Calculated properties

V3NbSe10 (P1) by GGA-PBEsol -> formation energy -0.5 eV per atom